* reaction Rh(acac)(cod)* → Rh(cyclo[CH2CH2CHCHCH2CHCHCH])(acac)* + H* on Rh(211) precovered with 7.3 CO per nm², 1.78 nm² cell, acac: acetylacetonate, cod: 1,5-cyclooctadiene: harmonic transition-state theory on optB88-vdW//rev-vdW-DF2 (remark: the same calculation in rev-vdW-DF2 missed its lab check on clean surfaces' barriers; may be too fast, as any rise to the separated fragments isn't counted) log10 of the forward rate coefficient in s⁻¹ at 200 °C -3.6, log10 of the forward rate coefficient in s⁻¹ at 300 °C -0.9, log10 of the forward rate coefficient in s⁻¹ at 400 °C 1.1
* the reaction H2O* → OH* + H* on Ru(0001) precovered with 5.9 C2H5 per nm², 1.02 nm² cell: harmonic transition-state theory on rev-vdW-DF2 (remark: this method missed its lab check on clean surfaces' barriers) log10 of the forward rate coefficient in s⁻¹ at 200 °C 5.7, log10 of the forward rate coefficient in s⁻¹ at 300 °C 6.5, log10 of the forward rate coefficient in s⁻¹ at 400 °C 7.2, log₁₀(k_−1/s⁻¹), reverse step, per site with θ = 1 for each reacting adsorbate, T = 300 °C 4.7, log10 of the reactive sticking coefficient at 300 °C, neglecting site blocking by the layer -5.8
* CH dissociation (CH* → C* + H*) on Ir(111) with atomic nitrogen preadsorbed at 3.9 nm⁻², 1.03 nm² surface supercell: harmonic transition-state theory on rev-vdW-DF2 (remark: this method missed its lab check on clean surfaces' barriers) log10 of the forward rate coefficient in s⁻¹ at 200 °C 0.7, log10 of the forward rate coefficient in s⁻¹ at 300 °C 2.9, log10 of the forward rate coefficient in s⁻¹ at 400 °C 4.5, log₁₀(k_−1/s⁻¹), reverse step, per site with θ = 1 for each reacting adsorbate, T = 300 °C 8.6
* surface reaction CH3CH(CH3)OH_ads → CH3CH(CH2)OH_ads + H_ads on Mo(110) with 2.9 × 10¹⁴ cm⁻² of preadsorbed (CH3)3CN, 1.75 nm² surface supercell: harmonic transition-state theory on RPBE//rev-vdW-DF2 (remark: may be too fast, as any rise to the separated fragments isn't counted; the reactant is unbound in this method, so this means little) log10 of the forward rate coefficient in s⁻¹ at 200 °C 1.3, log10 of the forward rate coefficient in s⁻¹ at 300 °C 3.1, log10 of the forward rate coefficient in s⁻¹ at 400 °C 4.4